Calculated properties

The (001) facet of MgY6Ru5 in #71 (21.6 Å thick film) was studied in DFT-HSE06, where its density of states within about 0.2 eV of the Fermi level equals 0.545 states/eV per atom.

The (100) facet of MgNiP in #129 (9.4 Å thick film) was studied in r²SCAN+rVV10, where its density of states within about 0.2 eV of the Fermi level equals 0.589 states/eV per atom.

Within DFT-r2SCAN, the (100) facet of Sc5S2 in #15 (14.5 Å thick film) is found to have a density of states within about 0.2 eV of the Fermi level of 0.974 states/eV per atom.

Within DFT-HSE06, the (110) surface of PdAl4Si in I41/amd (10.5 Å film) (remark: doubtful) is found to have a density of states within about 0.2 eV of the Fermi level of 0.277 states/eV per atom.

Within WC, the (100) facet of TiIr2Ga in #139 (6.1 Å thick film) is found to have a density of states within about 0.2 eV of the Fermi level of 0.902 states/eV per atom.

The (11-20) facet of dhcp iron monohydride (5.2 Å thick film) was studied in HISS, where its density of states within about 0.2 eV of the Fermi level equals 0.071 states/eV per atom, its spin polarisation near the Fermi level equals -22.13 % and its largest spin moment on one atom equals 2.833 μB.

Within DFT-r2SCAN, FeIr2Pd in #160 is found to have a density of states within about 0.2 eV of the Fermi level of 1.124 states/eV per atom, a mean Fermi velocity of 3.259 10⁵ m/s, a spin polarisation near the Fermi level of 14.14 % and a largest spin moment on one atom of 2.984 μB.

Ba2LaRhO6 in #225 was studied in BLYP, where its density of states within about 0.2 eV of the Fermi level equals 0.391 states/eV per atom, its spin polarisation near the Fermi level equals -88.89 % and its largest spin moment on one atom equals 1.034 μB.

The (10-11) facet of Co3Si2 in #164 (8.0 Å thick film) was studied in DFT-PBEsol, where its density of states within about 0.2 eV of the Fermi level equals 0.924 states/eV per atom, its spin polarisation near the Fermi level equals -45.55 % and its largest spin moment on one atom equals 1.054 μB.

The (100) facet of CaPd4In2 in #136 (3.9 Å thick film) was studied in TASK (remark: doubtful), where its density of states within about 0.2 eV of the Fermi level equals 0.324 states/eV per atom.

Within DFT-PBEsol, the (101) facet of Rb2VCl4Br2 in #139 (11.5 Å thick film) is found to have a density of states within about 0.2 eV of the Fermi level of 0.768 states/eV per atom, a spin polarisation near the Fermi level of 100 % and a largest spin moment on one atom of 0.973 μB.

Within DFT-PBEsol, the (101) facet of ordered Mg1.5Zn0.5Au in #123 (9.4 Å thick film) is found to have a density of states within about 0.2 eV of the Fermi level of 0.389 states/eV per atom.